Calculated properties

Crystal, Case, Functional, Remark, Result
clean (110) surface of RuAl, "C atom (bonded to 3 H and Al, and to Ru of the surface) of intact adsorbed AlMe2(OiPr), surface coverage 1.00 nm⁻²", r2SCAN+rVV10, "at best metastable, as a reacted form is lower", minimum C–H bond length 1.09 Å; maximum C–H bond length 1.11 Å; length of the C–Al bond 2.20 Å; adsorbate–surface C–Ru bond length 2.29 Å; vertical distance above the highest heavy atom of the adsorbate-free surface 2.4 Å
amorphous SiO2, "one Xe atom, at one cell's lowest site, centred 3.63 Å from the nearest atom of the undisturbed glass, closest contact Xe to O 3.64 Å", rev-vdW-DF2 on r2SCAN+rVV10 geometries, not checked against measurements; a learned potential made the glass, "insertion energy (from the gas phase, negative when bound) -0.38 eV"
dissociation of adsorbed CHCHC into CCHC* and H* on Al-terminated Al3Ta(110), -, harmonic transition-state theory on r2SCAN+rVV10//rev-vdW-DF2, the same calculation in rev-vdW-DF2 missed its lab check on barriers; a much lower path may exist, "log10 of the forward rate constant in s⁻¹ at 200 °C -0.4; log10 of the forward rate constant in s⁻¹ at 300 °C 2.0; log10 of the forward rate constant in s⁻¹ at 400 °C 3.7; log10 of the reverse rate coefficient in s⁻¹ per surface site at 300 °C, for unit coverages of the reacting species 6.9"
"freestanding HfO2 membrane with (101) faces and 6 cation layers, derived from the tetragonal P42/nmc polymorph", "indexed with a = 3.6 Å, b = 3.6 Å, c = 5.2 Å, no adsorbates", r2SCAN+rVV10, not checked against measurements, "interlayer spacing between cation layers 1 and 2 (numbered from the surface, averaged over both faces) 2.876 Å; interlayer spacing between cation layers 2 and 3 (numbered from the surface, averaged over both faces) 2.924 Å; interlayer spacing between cation layers 3 and 4 (numbered from the surface, averaged over both faces) 2.925 Å"
bilayer 3R-WS2 with stacking sequence AbA-BcB from bottom to top, "at 1 GPa vertical pressure, sites listed from the bottom up, capitals for anions", optB86b-vdW, not checked against measurements, VBM energy with the top-side vacuum level set to zero -5.482 eV; E_CBM − E_vac (top side) -4.115 eV
a free-standing (111) film of 3 cation layers cut from polar orthorhombic (Pca21) Hf0.5Zr0.5O2, "polar axis c, Hf and Zr in alternate planes, with 1 × (F⁻ added on the positive face and O replaced by F on the negative face) per 45 Å² cell", r2SCAN+rVV10, not checked against measurements, mean bond length in cation plane 1 from the P+ surface 2.122 Å; mean bond length in cation plane 2 from the P+ surface 2.138 Å; mean bond length in cation plane 3 from the P+ surface 2.116 Å
a-Ga-Zn-O (cation ratio Ga:Zn = 1:1), "Zn atom (bonded to 5 O; to 4 O without the defect; 2.44 Å from the defect) at interstitial H (charge -1; as a hydroxyl; nearest metals Ga at 2.2 Å, Ga at 2.4 Å, Zn at 2.4 Å, Zn at 2.6 Å and Zn at 2.7 Å)", r²SCAN, "not checked against measurements; a learned potential made the glass; metals trap two of the electrons, and in HSE06 such forms are almost never as stable as charge +1; includes a lasting rearrangement of the glass; without the cell's charged background, about 0.2 eV higher per unit of positive charge; with the core hole its sign may differ", initial-state Zn 1s core-level binding energy shift relative to the Zn average in the defect-free film 0.00 eV; initial-state Zn 1s core-level binding energy shift relative to the same atom in the defect-free structure -0.34 eV
oxygen vacancy near the a-Al2O3/a-SiO2 interface, "z = 2.1 Å into a-Al2O3 (z = 0 at interface 2), bonding neighbors: 3 Al", HSE06, one site in one model, "net spin magnetic moment in charge state -1 1 Bohr magnetons; R_min(Al-Al) across the vacancy (charge -1) 2.56 Å; largest local magnetic moment by Hirshfeld analysis, on Al, charge state -1 0.27 Bohr magnetons"